DFT results

[PBE] Mg4Se3S in Pm-3m, +1.2% shear strain between [001] and [110]: mean nearest-neighbour (NN) spacing = 2.719 Å, d_min(Se–first shell) = 2.719 Å, largest Se–ligand distance in the first coordination shell = 2.719 Å
[PBEsol] ScLuO3 in P3m1, on the lattice of AlLuO3: mean nearest-neighbour (NN) spacing = 2.077 Å, average Sc-site bond length (4 nearest neighbors) = 2.072 Å
[PBEsol] HfO2 in P3_121, +3% shear strain between [11-20] and [1-100]: mean nearest-neighbour (NN) spacing = 1.935 Å, d_min(O–first shell) = 1.932 Å, largest O–ligand distance in the first coordination shell = 1.940 Å
[rev-vdW-DF2] PbZrO3 in P4mm, on the lattice of PbTiO3: mean nearest-neighbour (NN) spacing = 2.079 Å, average Zr-site bond length (first coordination sphere) = 1.947 Å
[PBEsol] TaTiSi2 in Cmmm, -3% biaxial strain in the (001) plane, other dimensions held: mean nearest-neighbour (NN) spacing = 2.521 Å, d_min(Ti–first shell) = 2.500 Å, largest Ti–ligand distance in the first coordination shell = 2.837 Å
[PBEsol] TaNbC2 in P3m1, on the lattice of TaNbN2: mean nearest-neighbour (NN) spacing = 2.036 Å, average C-site bond length (4 nearest neighbors) = 2.046 Å
[r2SCAN] Na2Zn2O3 in P4_32_12, +2% biaxial strain in the (100) plane, other dimensions held: mean nearest-neighbour (NN) spacing = 2.064 Å, d_min(Na–first shell) = 2.341 Å, largest Na–ligand distance in the first coordination shell = 2.555 Å
[PBE+D3(BJ)] Pb9TiO11 in P4, -2.25% biaxial strain in the (001) plane, other dimensions held: mean nearest-neighbour (NN) spacing = 2.191 Å, d_min(Pb–first shell) = 2.295 Å, largest Pb–ligand distance in the first coordination shell = 2.412 Å
[PBE] TaWMo2P4 in Cm, +2% biaxial strain in the (100) plane, other dimensions held: mean nearest-neighbour (NN) spacing = 2.487 Å, d_min(Mo–first shell) = 2.482 Å, largest Mo–ligand distance in the first coordination shell = 2.569 Å
[PBE] Fe2HfSi2 in Pbcm, -4.5% biaxial strain in the (100) plane, other dimensions held: mean nearest-neighbour (NN) spacing = 2.332 Å, d_min(Hf–first shell) = 2.639 Å, largest Hf–ligand distance in the first coordination shell = 3.188 Å
[PBE] FeCoB2 in Pmn2_1, +1.2% shear strain between [001] and [100]: mean nearest-neighbour (NN) spacing = 1.956 Å, d_min(Co–first shell) = 2.092 Å, largest Co–ligand distance in the first coordination shell = 2.134 Å
[PBEsol] Fe2PtNi5 in Pmmm, -3.6% biaxial strain in the (100) plane, other dimensions held: mean nearest-neighbour (NN) spacing = 2.396 Å, d_min(Fe–first shell) = 2.360 Å, largest Fe–ligand distance in the first coordination shell = 2.535 Å
[r2SCAN] Ga3AlAs4 in P3m1, +3.6% uniaxial strain along [0001], other dimensions held: mean nearest-neighbour (NN) spacing = 2.471 Å, d_min(Al–first shell) = 2.468 Å, largest Al–ligand distance in the first coordination shell = 2.533 Å
[PBEsol] InScZnO4 in R3m, on the lattice of InGaZnO4: mean nearest-neighbour (NN) spacing = 1.977 Å, average Sc-site bond length (5 nearest neighbors) = 1.973 Å
[PBE] hexagonal GaP, +3% biaxial strain in the (0001) plane, other dimensions held: mean nearest-neighbour (NN) spacing = 2.414 Å, d_min(Ga–first shell) = 2.414 Å, largest Ga–ligand distance in the first coordination shell = 2.437 Å
[PBE+D3(BJ)] NbSTe in P6_3mc, on the lattice of MoSTe: mean nearest-neighbour (NN) spacing = 2.551 Å, average Nb-site bond length (6 nearest neighbors) = 2.610 Å